Relaxed structures from a DFT study of AlH3(N(CH3)3) adsorbed on Al/Sc-terminated Al3Sc(111) precovered with 7.7 Br per nm²

They can include metastable forms and reference structures, such as a clean host or a free molecule. Learned potentials proposed many of the starting structures, and made any amorphous part.

A slab (Al49Br9C3H12NSc16), relaxed in rev-vdW-DF2 with the first 32 atoms held:
90
Lattice="11.5808 0 0 -5.7904 10.0292 0 0 0 30" pbc="T T F"
Sc 0 0 6
Al 2.895 0 6
Sc 5.79 0 6
Al 8.686 0 6
Al -1.448 2.507 6
Al 1.448 2.507 6
Al 4.343 2.507 6
Al 7.238 2.507 6
Sc -2.895 5.015 6
Al 0 5.015 6
Sc 2.895 5.015 6
Al 5.79 5.015 6
Al -4.343 7.522 6
Al -1.448 7.522 6
Al 1.448 7.522 6
Al 4.343 7.522 6
Al 1.448 0.836 8.364
Al 4.343 0.836 8.364
Al 7.238 0.836 8.364
Al 10.133 0.836 8.364
Sc 0 3.343 8.364
Al 2.895 3.343 8.364
Sc 5.79 3.343 8.364
Al 8.686 3.343 8.364
Al -1.448 5.85 8.364
Al 1.448 5.85 8.364
Al 4.343 5.85 8.364
Al 7.238 5.85 8.364
Sc -2.895 8.358 8.364
Al 0 8.358 8.364
Sc 2.895 8.358 8.364
Al 5.79 8.358 8.364
Sc 8.693 1.643 10.744
Sc 2.91 1.693 10.729
Al -1.48 4.204 10.74
Al 1.465 4.197 10.729
Al 4.311 4.189 10.677
Al 7.241 4.184 10.748
Al -2.928 6.711 10.725
Al 4.385 9.196 10.704
Al 5.803 1.648 10.781
Al 0.01 1.65 10.78
Sc -0.03 6.68 10.757
Al 2.899 6.689 10.774
Sc 5.773 6.66 10.808
Al -4.358 9.21 10.754
Al -1.448 9.213 10.757
Al 1.411 9.178 10.763
Al -1.441 2.547 13.029
Al 4.377 2.558 12.993
Al -1.571 7.575 12.984
Al 2.925 9.87 12.964
Al 1.397 2.526 13.075
Al 7.25 2.528 13.055
Al 5.762 4.876 13.107
Al -0.004 4.963 13.062
Al 1.436 7.492 13.089
Al -4.316 7.593 13.094
Al -2.954 9.979 13.106
Sc 2.896 5.003 13.186
Sc -2.905 5.051 13.2
Al 4.327 7.571 13.16
Sc 0.015 10.014 13.302
Sc 5.778 10.006 13.285
H 1.52 0.945 13.962
Br 3.956 0.71 15.222
Br 7.165 1.551 15.293
Br 10.549 1.573 15.281
Br 2.038 3.553 15.315
Br -1.199 5.194 15.276
Br 6.935 5.346 15.291
Br 3.677 6.549 15.341
Br 0.528 8.179 15.304
H 6.303 8.969 15.345
Al -4.662 9.332 16.848
H 3.866 8.87 16.964
H 1.31 0.831 17.227
Br -2.869 7.956 17.391
H 5.185 6.805 17.495
H 10.041 0.35 17.846
C 4.2 9.286 17.923
N 5.546 8.752 18.267
C 5.463 7.276 18.445
H 3.477 9.009 18.709
H 6.441 6.895 18.759
H 4.701 7.041 19.206
H 0.243 0.42 19.442
C 5.991 9.359 19.551
H -4.59 8.981 19.802
H 5.281 9.091 20.35

A slab (Al49Br9C3H12NSc16), relaxed in rev-vdW-DF2 with the first 32 atoms held:
90
Lattice="11.5808 0 0 -5.7904 10.0292 0 0 0 30" pbc="T T F"
Sc 0 0 6
Al 2.895 0 6
Sc 5.79 0 6
Al 8.686 0 6
Al -1.448 2.507 6
Al 1.448 2.507 6
Al 4.343 2.507 6
Al 7.238 2.507 6
Sc -2.895 5.015 6
Al 0 5.015 6
Sc 2.895 5.015 6
Al 5.79 5.015 6
Al -4.343 7.522 6
Al -1.448 7.522 6
Al 1.448 7.522 6
Al 4.343 7.522 6
Al 1.448 0.836 8.364
Al 4.343 0.836 8.364
Al 7.238 0.836 8.364
Al 10.133 0.836 8.364
Sc 0 3.343 8.364
Al 2.895 3.343 8.364
Sc 5.79 3.343 8.364
Al 8.686 3.343 8.364
Al -1.448 5.85 8.364
Al 1.448 5.85 8.364
Al 4.343 5.85 8.364
Al 7.238 5.85 8.364
Sc -2.895 8.358 8.364
Al 0 8.358 8.364
Sc 2.895 8.358 8.364
Al 5.79 8.358 8.364
Al 0.021 1.657 10.749
Al 5.789 1.651 10.745
Sc 8.692 1.703 10.745
Al -1.464 4.205 10.678
Al 4.32 4.193 10.737
Al 7.255 4.192 10.74
Al 2.881 6.664 10.677
Sc 5.759 6.683 10.749
Al -1.426 9.194 10.684
Sc 2.91 1.651 10.752
Al 1.45 4.189 10.754
Al -2.891 6.68 10.759
Al -4.372 9.184 10.754
Al 1.431 9.196 10.752
Al 4.343 9.226 10.754
Sc -0.003 6.689 10.866
Al 8.649 0.015 13.037
Al 1.46 2.526 13.047
Al -1.367 2.595 12.97
Al 7.234 7.509 13.043
Al 4.221 7.559 12.976
Al -2.871 9.914 12.984
Al 4.37 2.533 13.065
Al 7.197 2.529 13.055
Al -0.013 4.919 13.137
Al 5.782 4.972 13.051
Al -1.543 7.579 13.143
Al 1.538 7.581 13.149
Sc 11.574 0.008 13.241
Sc 2.891 5.028 13.183
Sc 8.686 5.012 13.2
Sc -0.017 10.027 13.192
Br 9.693 0.629 15.19
Br 1.495 1.288 15.194
Br 6.136 8.088 15.185
Br 4.895 1.466 15.29
Br 7.872 3.513 15.296
Br 1.15 4.952 15.332
Br 4.59 5.074 15.279
Br -2.104 6.562 15.347
Br 0.906 8.552 15.344
H -0.851 2.807 17.045
H 11.293 0.138 17.824
H -1.418 4.27 17.917
H 8.924 1.503 18.015
C -0.768 3.379 17.979
H 0.275 3.692 18.113
C 9.011 2.074 18.948
H 8.331 2.943 18.909
N -1.167 2.521 19.12
Al 0.08 0.88 19.208
H 1.514 1.611 19.259
H 8.733 1.428 19.791
C -1.038 3.287 20.382
H -1.687 4.179 20.357
H 0.007 3.598 20.508
H 11.126 0.184 20.555
H -1.325 2.646 21.224

A slab (Al49Br9C3H12NSc16), relaxed in rev-vdW-DF2 with the first 32 atoms held:
90
Lattice="11.5808 0 0 -5.7904 10.0292 0 0 0 30" pbc="T T F"
Sc 0 0 6
Al 2.895 0 6
Sc 5.79 0 6
Al 8.686 0 6
Al -1.448 2.507 6
Al 1.448 2.507 6
Al 4.343 2.507 6
Al 7.238 2.507 6
Sc -2.895 5.015 6
Al 0 5.015 6
Sc 2.895 5.015 6
Al 5.79 5.015 6
Al -4.343 7.522 6
Al -1.448 7.522 6
Al 1.448 7.522 6
Al 4.343 7.522 6
Al 1.448 0.836 8.364
Al 4.343 0.836 8.364
Al 7.238 0.836 8.364
Al 10.133 0.836 8.364
Sc 0 3.343 8.364
Al 2.895 3.343 8.364
Sc 5.79 3.343 8.364
Al 8.686 3.343 8.364
Al -1.448 5.85 8.364
Al 1.448 5.85 8.364
Al 4.343 5.85 8.364
Al 7.238 5.85 8.364
Sc -2.895 8.358 8.364
Al 0 8.358 8.364
Sc 2.895 8.358 8.364
Al 5.79 8.358 8.364
Al 5.79 1.651 10.745
Sc 8.693 1.702 10.746
Al -1.463 4.205 10.677
Al 4.321 4.193 10.737
Al 7.255 4.192 10.741
Al 2.881 6.665 10.677
Sc 5.76 6.683 10.75
Al -1.426 9.194 10.684
Al 0.022 1.656 10.75
Sc 2.911 1.651 10.751
Al 1.451 4.189 10.754
Al -2.89 6.68 10.759
Al -4.372 9.183 10.754
Al 1.432 9.196 10.753
Al 4.343 9.226 10.755
Sc -0.002 6.689 10.866
Al 8.65 0.015 13.041
Al 1.462 2.526 13.046
Al -1.366 2.596 12.968
Al 7.234 7.508 13.045
Al 4.22 7.559 12.973
Al -2.871 9.913 12.981
Al 4.37 2.533 13.065
Al 7.198 2.527 13.056
Al -0.012 4.919 13.137
Al 5.784 4.972 13.052
Al -1.543 7.577 13.142
Al 1.538 7.581 13.149
Sc 11.575 0.006 13.245
Sc 2.892 5.029 13.183
Sc 8.686 5.011 13.2
Sc -0.017 10.027 13.192
Br 9.691 0.617 15.197
Br 1.49 1.298 15.193
Br 6.153 8.088 15.19
Br 4.892 1.465 15.289
Br 7.875 3.507 15.296
Br 1.152 4.954 15.331
Br 4.592 5.078 15.279
Br -2.1 6.555 15.346
Br 0.903 8.551 15.344
H -0.852 2.797 17.046
H 11.364 0.148 17.848
H -1.454 4.252 17.905
H 8.959 1.453 18.032
C -0.782 3.379 17.975
H 0.253 3.719 18.105
H 8.332 2.888 18.911
C 9.033 2.037 18.959
N -1.157 2.521 19.124
Al 0.134 0.914 19.224
H 1.548 1.685 19.261
H 8.772 1.394 19.809
H -1.716 4.176 20.348
C -1.044 3.301 20.379
H -0.007 3.64 20.499
H 11.207 0.216 20.581
H -1.312 2.66 21.228

A slab (Al49Br9C3H12NSc16), relaxed in rev-vdW-DF2 with the first 32 atoms held:
90
Lattice="11.5808 0 0 -5.7904 10.0292 0 0 0 30" pbc="T T F"
Sc 0 0 6
Al 2.895 0 6
Sc 5.79 0 6
Al 8.686 0 6
Al -1.448 2.507 6
Al 1.448 2.507 6
Al 4.343 2.507 6
Al 7.238 2.507 6
Sc -2.895 5.015 6
Al 0 5.015 6
Sc 2.895 5.015 6
Al 5.79 5.015 6
Al -4.343 7.522 6
Al -1.448 7.522 6
Al 1.448 7.522 6
Al 4.343 7.522 6
Al 1.448 0.836 8.364
Al 4.343 0.836 8.364
Al 7.238 0.836 8.364
Al 10.133 0.836 8.364
Sc 0 3.343 8.364
Al 2.895 3.343 8.364
Sc 5.79 3.343 8.364
Al 8.686 3.343 8.364
Al -1.448 5.85 8.364
Al 1.448 5.85 8.364
Al 4.343 5.85 8.364
Al 7.238 5.85 8.364
Sc -2.895 8.358 8.364
Al 0 8.358 8.364
Sc 2.895 8.358 8.364
Al 5.79 8.358 8.364
Al 5.787 1.652 10.744
Sc 8.694 1.702 10.747
Al -1.464 4.205 10.676
Al 4.318 4.194 10.736
Al 7.252 4.191 10.744
Al 2.881 6.668 10.679
Al -4.375 9.187 10.75
Al -1.427 9.196 10.682
Al 0.021 1.657 10.751
Sc 2.908 1.653 10.752
Al 1.451 4.188 10.755
Al -2.891 6.684 10.759
Sc 5.759 6.685 10.752
Al 1.434 9.197 10.755
Al 4.344 9.227 10.755
Sc -0.001 6.689 10.862
Al 8.655 0.015 13.048
Al 7.198 2.524 13.048
Al -1.365 2.595 12.974
Al 7.233 7.516 13.043
Al 4.22 7.565 12.978
Al -2.872 9.911 12.974
Al 1.461 2.527 13.053
Al 4.367 2.535 13.066
Al -0.013 4.92 13.136
Al 5.777 4.977 13.053
Al -1.535 7.58 13.132
Al 1.536 7.582 13.149
Sc 5.774 -0.001 13.193
Sc 2.889 5.03 13.184
Sc 8.684 5.016 13.186
Sc -0.003 0.012 13.253
Br 9.692 0.664 15.214
Br 1.482 1.31 15.224
Br 6.133 8.091 15.197
Br 4.889 1.465 15.286
Br 7.834 3.523 15.255
Br 1.147 4.966 15.338
Br 4.586 5.08 15.281
Br -2.116 6.573 15.317
Br 0.907 8.556 15.347
H -1.274 3.746 17.02
H 8.104 5.408 17.838
H 0.084 2.978 17.904
C -0.991 3.225 17.944
H 10.001 2.303 18.029
H -0.796 5.871 18.062
H 0.57 5.15 18.979
C -0.513 5.359 18.992
H 7.67 3.032 19.121
N -1.282 4.096 19.108
Al 8.281 4.522 19.174
H -0.752 6.006 19.845
H 0.171 3.144 20.345
H 10.089 2.47 20.442
C -0.903 3.393 20.356
H 8.201 5.315 20.57
H -1.124 4.039 21.215

A slab (Al49Br9C3H12NSc16), relaxed in rev-vdW-DF2 with the first 32 atoms held:
90
Lattice="11.5808 0 0 -5.7904 10.0292 0 0 0 30" pbc="T T F"
Sc 0 0 6
Al 2.895 0 6
Sc 5.79 0 6
Al 8.686 0 6
Al -1.448 2.507 6
Al 1.448 2.507 6
Al 4.343 2.507 6
Al 7.238 2.507 6
Sc -2.895 5.015 6
Al 0 5.015 6
Sc 2.895 5.015 6
Al 5.79 5.015 6
Al -4.343 7.522 6
Al -1.448 7.522 6
Al 1.448 7.522 6
Al 4.343 7.522 6
Al 1.448 0.836 8.364
Al 4.343 0.836 8.364
Al 7.238 0.836 8.364
Al 10.133 0.836 8.364
Sc 0 3.343 8.364
Al 2.895 3.343 8.364
Sc 5.79 3.343 8.364
Al 8.686 3.343 8.364
Al -1.448 5.85 8.364
Al 1.448 5.85 8.364
Al 4.343 5.85 8.364
Al 7.238 5.85 8.364
Sc -2.895 8.358 8.364
Al 0 8.358 8.364
Sc 2.895 8.358 8.364
Al 5.79 8.358 8.364
Sc 2.911 1.649 10.747
Al 0.016 1.657 10.742
Al 5.792 1.651 10.746
Al -1.466 4.205 10.677
Al 1.451 4.189 10.748
Al 4.318 4.191 10.736
Al 7.253 4.19 10.745
Al 2.879 6.662 10.676
Al -4.368 9.185 10.749
Al -1.422 9.195 10.68
Al 4.339 9.22 10.746
Sc 8.693 1.701 10.751
Al -2.892 6.68 10.759
Sc 5.758 6.682 10.752
Al 1.435 9.197 10.751
Sc -0.004 6.69 10.869
Al 8.653 0.007 13.042
Al 1.446 2.527 13.019
Al -1.372 2.587 12.999
Al 7.235 7.513 13.034
Al 4.219 7.557 12.99
Al -2.874 9.921 13.004
Al 4.371 2.528 13.061
Al 7.2 2.53 13.063
Al -0.022 4.912 13.13
Al 5.775 4.968 13.054
Al -1.544 7.587 13.146
Sc 2.883 5.02 13.186
Sc 8.681 5.021 13.198
Al 1.537 7.575 13.153
Sc -0.009 10.027 13.19
Sc 5.774 10.028 13.196
Br 1.592 1.143 15.122
Br 9.763 0.777 15.156
Br 6.019 8.072 15.158
Br 4.945 1.468 15.303
Br 7.86 3.555 15.29
Br 1.121 4.922 15.331
Br 4.56 5.046 15.298
Br -2.118 6.597 15.347
Br 0.957 8.56 15.357
H 2.415 3.195 17.295
H -0.437 2.843 17.386
H 2.953 1.681 18.078
C 2.76 2.75 18.236
H 0.523 0.48 18.387
H 1.082 4.789 18.531
H 3.692 3.25 18.553
Al -0.03 1.967 18.675
N 1.708 2.909 19.27
C 1.427 4.35 19.476
H 2.337 4.875 19.815
H -0.925 2.174 19.998
H 0.637 4.458 20.23
H 2.352 1.23 20.377
C 2.169 2.299 20.539
H 3.099 2.784 20.881
H 1.388 2.417 21.3
